DFT results

HISS gives interstitial gallium near the interface between amorphous HfO2 and the underlying amorphous In3GaZn2O8 (3.5 Å into the amorphous HfO2 from interface 1, bonded to 5 O at charge +3, bonded to 1 Hf + 3 O at charge +1, Fermi level at the VBM of amorphous In3GaZn2O8, against α-Ga) (remark: one site in one model; not converged with the cell's size; a hybrid's energy for a metal is a doubtful reference; not checked against measurements) an E^f (q = +3) of -8.88 eV, an E^f (q = +2) of -4.87 eV and an E^f (q = +1) of -2.03 eV.